Q: What does r2SCAN give for SrAlSn [P63/mmc]?
A: The stiffness coefficient c<sub>11</sub> is 99.1 GPa, the stiffness coefficient c<sub>12</sub> is 29.2 GPa, the stiffness coefficient c<sub>13</sub> is 25.5 GPa, the stiffness coefficient c<sub>33</sub> is 46.7 GPa and the stiffness coefficient c<sub>44</sub> is 36.0 GPa.

Q: What does r2SCAN give for PdAg<sub>5</sub>Au<sub>2</sub> [Cm]?
A: The stiffness coefficient c<sub>46</sub> is 0.3 GPa.

Q: What does r2SCAN give for La8Rh5Ag [I-4]?
A: The stiffness coefficient c<sub>11</sub> is 88.0 GPa, the stiffness coefficient c<sub>12</sub> is 38.7 GPa, the stiffness coefficient c<sub>13</sub> is 41.7 GPa, the stiffness coefficient c<sub>33</sub> is 90.7 GPa, the stiffness coefficient c<sub>44</sub> is 12.6 GPa and the stiffness coefficient c<sub>66</sub> is 8.8 GPa.

Q: What does r2SCAN give for ordered PdIn<sub>0.75</sub>Ga<sub>0.25</sub> [R3]?
A: The stiffness coefficient c<sub>11</sub> is 181 GPa, the stiffness coefficient c<sub>12</sub> is 101 GPa, the stiffness coefficient c<sub>13</sub> is 94.7 GPa, the stiffness coefficient c<sub>33</sub> is 191 GPa, the stiffness coefficient c<sub>44</sub> is 34.6 GPa and the stiffness coefficient c<sub>14</sub> is 5.3 GPa.

Q: What does r2SCAN give for Y2HfZrAs4 [P2/m]?
A: The stiffness coefficient c<sub>44</sub> is 88.0 GPa, the stiffness coefficient c<sub>55</sub> is 87.7 GPa, the stiffness coefficient c<sub>66</sub> is 66.9 GPa, the stiffness coefficient c<sub>15</sub> is -30.1 GPa, the stiffness coefficient c<sub>25</sub> is 29.9 GPa and the stiffness coefficient c<sub>35</sub> is -0.2 GPa.

Task: estimate the r2SCAN result for Ca<sub>3</sub>MoO<sub>6</sub> [C2/m].
Answer: stiffness coefficient c<sub>46</sub> -2.7 GPa

Q: What does r2SCAN give for T′-Nd2CuO4 [I4/mmm]?
A: The stiffness coefficient c<sub>11</sub> is 265 GPa, the stiffness coefficient c<sub>12</sub> is 158 GPa, the stiffness coefficient c<sub>13</sub> is 70.5 GPa, the stiffness coefficient c<sub>33</sub> is 242 GPa, the stiffness coefficient c<sub>44</sub> is 44.8 GPa and the stiffness coefficient c<sub>66</sub> is 127 GPa.

Q: What does r2SCAN give for MgIn<sub>8</sub> [I4/mmm]?
A: The stiffness coefficient c<sub>11</sub> is 52.6 GPa, the stiffness coefficient c<sub>12</sub> is 40.3 GPa, the stiffness coefficient c<sub>13</sub> is 39.7 GPa, the stiffness coefficient c<sub>33</sub> is 51.5 GPa, the stiffness coefficient c<sub>44</sub> is 6.7 GPa and the stiffness coefficient c<sub>66</sub> is 4.1 GPa.

Task: estimate the r2SCAN result for SrMgIn [Pnma].
Answer: stiffness coefficient c<sub>11</sub> 56.4 GPa, stiffness coefficient c<sub>12</sub> 22.6 GPa, stiffness coefficient c<sub>13</sub> 20.8 GPa, stiffness coefficient c<sub>22</sub> 63.5 GPa, stiffness coefficient c<sub>23</sub> 25.9 GPa and stiffness coefficient c<sub>33</sub> 46.1 GPa

Task: estimate the r2SCAN+rVV10 result for Li<sub>4</sub>Ba<sub>3</sub>Bi<sub>4</sub> [Immm].
Answer: stiffness coefficient c<sub>44</sub> 17.6 GPa, stiffness coefficient c<sub>55</sub> 26.0 GPa and stiffness coefficient c<sub>66</sub> 32.9 GPa

Task: estimate the r2SCAN result for La<sub>2</sub>Sc [C2/m].
Answer: stiffness coefficient c<sub>11</sub> 61.3 GPa, stiffness coefficient c<sub>12</sub> 10.3 GPa, stiffness coefficient c<sub>13</sub> 13.6 GPa, stiffness coefficient c<sub>22</sub> 58.7 GPa, stiffness coefficient c<sub>23</sub> 22.0 GPa and stiffness coefficient c<sub>33</sub> 49.3 GPa

Task: estimate the r2SCAN result for parkerite-type Rh<sub>3</sub>Bi<sub>2</sub>S<sub>2</sub>.
Answer: stiffness coefficient c<sub>46</sub> -7.9 GPa

Q: What does r2SCAN give for La<sub>8</sub>PtZn<sub>2</sub> [C2/m]?
A: The stiffness coefficient c<sub>11</sub> is 55.0 GPa, the stiffness coefficient c<sub>12</sub> is 32.7 GPa, the stiffness coefficient c<sub>13</sub> is 29.0 GPa, the stiffness coefficient c<sub>22</sub> is 54.5 GPa, the stiffness coefficient c<sub>23</sub> is 29.6 GPa and the stiffness coefficient c<sub>33</sub> is 54.9 GPa.

Task: estimate the r2SCAN result for BaAuO<sub>2</sub> [C2/m].
Answer: stiffness coefficient c<sub>11</sub> 145 GPa, stiffness coefficient c<sub>12</sub> 63.4 GPa, stiffness coefficient c<sub>13</sub> 69.6 GPa, stiffness coefficient c<sub>22</sub> 136 GPa, stiffness coefficient c<sub>23</sub> 45.7 GPa and stiffness coefficient c<sub>33</sub> 113 GPa

Task: estimate the r2SCAN result for zinc disulfate (ZnS<sub>2</sub>O<sub>7</sub>) [P-1].
Answer: stiffness coefficient c<sub>45</sub> -6.1 GPa, stiffness coefficient c<sub>46</sub> -2.2 GPa and stiffness coefficient c<sub>56</sub> 3.3 GPa

Task: estimate the r2SCAN result for ScPtZn [Cmcm].
Answer: stiffness coefficient c<sub>11</sub> 226 GPa, stiffness coefficient c<sub>12</sub> 110 GPa, stiffness coefficient c<sub>13</sub> 108 GPa, stiffness coefficient c<sub>22</sub> 163 GPa, stiffness coefficient c<sub>23</sub> 93.0 GPa and stiffness coefficient c<sub>33</sub> 207 GPa